* RuCl₂(CO)₂ + N₂O → RuOCl₂(CO)₂ + N₂ (O transfer, gas phase): ωB97X-D3(BJ) first reactant's Hirshfeld charge on ruthenium 0.47 e, second reactant's reacting N–O bond length 1.18 Å, N–O Mayer bond order in the second reactant (reacting bond) 1.74, Hirshfeld stockholder charge on the N atom where the second reactant reacts 0.22 e